Q: What does r2SCAN give for barium-site iridium in tetragonal BaO₃Ti (space group #99) (remark: the perfect host is probably unstable at 0 K)?
A: The distance from the Ir atom to its nearest neighbour, O (charge +2) is 1.93 Å, the displacement of the Ir atom from the lattice site (charge +2) is 1.01 Å, the distance from the Ir atom to its nearest neighbour, O (charge +1) is 1.94 Å, the displacement of the Ir atom from the lattice site (charge +1) is 1.03 Å, the distance from the Ir atom to its nearest neighbour, O (charge 0) is 1.97 Å and the displacement of the Ir atom from the lattice site (charge 0) is 1.53 Å.

Q: What does DD-RSH-CAM give for yttrium-site iridium in YAG (Al₅O₁₂Y₃) (space group #230)?
A: The distance from the Ir atom to its nearest neighbour, O (charge -2) is 2.06 Å and the displacement of the Ir atom from the lattice site (charge -2) is 1.09 Å.

Q: What does HSE06 give for titanium-site iridium in tetragonal O₃PbTi (space group #99)?
A: The distance from the Ir atom to its nearest neighbour, O (charge +2) is 1.79 Å, the displacement of the Ir atom from the lattice site (charge +2) is 0.37 Å, the distance from the Ir atom to its nearest neighbour, O (charge +1) is 1.78 Å, the displacement of the Ir atom from the lattice site (charge +1) is 0.36 Å, the distance from the Ir atom to its nearest neighbour, O (charge 0) is 1.88 Å and the displacement of the Ir atom from the lattice site (charge 0) is 0.35 Å.

Q: What does r2SCAN give for Ir on Y's site in rhombohedral YOF (space group R-3m)?
A: The distance from the Ir atom to its nearest neighbour, O (charge -2) is 2.03 Å and the displacement of the Ir atom from the lattice site (charge -2) is 1.22 Å.